DFT results

clean monoclinic ZrO2(-111) slab, surface Zr atom (bonded to 6 O, and to O of the adsorbate; 1.3 Å below the adsorbate-free surface's top heavy atom; one of 3 alike) beside intact adsorbed Si(OEt)4, 0.75 nm⁻² coverage
functional: r²SCAN on r²SCAN+rVV10 geometries
Bader charge of Zr (ground state): 2.66 e
Bader charge of Zr (with the core hole, counting its charge): 2.71 e
range of the initial-state Zr 3d5/2 shifts over the like atoms (highest less lowest): 0.38 eV